Simulation summary

Formula & Symmetry & Case & Functional & Remark & Result & experimental value \\
\hline
ordered K0.75Rb0.25Br & Cmmm & - & r2SCAN & - & total (electronic + ionic) dielectric constant 4.9 & - \\
BaSrCu4O6 & C2/m & - & PBEsol & - & incompressibility 100 GPa & - \\
AgScSnO4 & I-4 & - & PBEsol & without LO-TO splitting & ω_max(Γ) 729 cm^-1 & - \\
Ba4Tl3InSb4 & Cm & - & r2SCAN & without LO-TO splitting & ω_max(Γ) 128 cm^-1 & - \\
Y2AgAuTe & P-6m2 & pressure: 1.5 GPa & PBEsol & - & electronic DOS in a window of about ±0.2 eV centered on the Fermi energy 0.996 states/eV per atom & - \\
GaAlPBi & Pmm2 & at the lattice parameters of GaAlPSb & HSE06 & - & calculated band gap E_g 0.54 eV & - \\
wurtzite gallium mononitride & - & (11-20) biaxial strain, ε = +1% & r2SCAN & - & length of lattice vector a 3.202 Å; c-axis length 5.235 Å; volumetric mass density 6.029 g/cm^3; mean nearest-neighbor separation 1.951 Å; shortest Ga–X distance (X in the first shell) 1.951 Å; first-shell Ga bond distance (max.) 1.967 Å & unstrained GaN (P63mc): a = 3.189, c = 5.186 Å (300 K); unstrained GaN (hexagonal, P63mc): density 6.1 g/cm³ (293 K) \\
hcp elemental iron & - & under +2.25% shear between [0001] and [1-100] & PBEsol & - & electronic DOS in a window of about ±0.2 eV centered on the Fermi energy 1.185 states/eV per atom; mean Fermi speed 3.749 10⁵ m/s; total energy per atom referenced to zero strain 2.920 meV per atom; stress in shear 4.232 GPa & - \\